| Crystal | Space group | Case | Functional | Remark | Result |
|---|---|---|---|---|---|
| H-covered Si(110) surface, apart from the reacting sites | - | reaction SiH3CH3(g) → SiH2CH3* + H* (dissociative adsorption) at two bonded surface atoms (bare Si and bare Si), cell cross-section 1.25 nm² parallel to the surface | r2SCAN+rVV10 | - | zero-point vibrational contribution to the activation energy out of the adsorbed precursor state -0.02 eV; zero-point vibrational energy (ZPVE) correction to the TS energy, relative to the separated reactants 0.02 eV; change in the pre-reaction adsorption energy on including ZPE 0.04 eV; zero-point vibrational contribution to the energy of reaction, with the separated reactants as the zero of energy and the product as the final state 0.06 eV |
| HfOsP | P-62m | r2SCAN structure | r2SCAN+SOC + Boltzmann transport with a constant relaxation time | the same calculation in r2SCAN missed its lab check on Hall coefficients for a constant mean free path; a component's sign depends on the scattering that is assumed; so anisotropic that a polycrystal's value can lie far from the mean | ordinary Hall coefficient for B ∥ a and ωcτ ≪ 1 at 295 K (RH < 0 for electrons) -1.66 ×10⁻¹⁰ m³/C; ordinary weak-field Hall coefficient at 295 K with the field along the c axis (negative for electron-like carriers) 15.2 ×10⁻¹⁰ m³/C; low-field ordinary Hall constant at 295 K, averaged over field directions (positive if hole-like) 3.96 ×10⁻¹⁰ m³/C |
| bare (111) face of copper | - | reaction AlMe3 → C3H8Al* + H* (by C-H scission; AlMe3 = trimethylaluminium) at a full inhibitor layer of acetic acid (bound by AcOH → C2H3O2* + ½ H2; 6.7 per nm²), less one molecule per cell,, in-plane cell area 1.48 nm², pressure of the gas 10 Pa | transition-state theory on r2SCAN+rVV10 | not checked against measurements; the inhibitors move aside, over an unknown barrier; with estimated vibrations | log₁₀ of the Arrhenius prefactor for the surface reaction starting from the adsorbed state, in s⁻¹, at 250 °C 12.9; log10 of the rate constant from the adsorbed state in s⁻¹ at 250 °C -1.2 |
| gas-phase bond fission of MnBr2 yielding MnBr + Br | - | - | B2GP-PLYP-D3(BJ)//ωB97X-D3(BJ) | not checked against measurements | bond dissociation energy D_0 3.90 eV |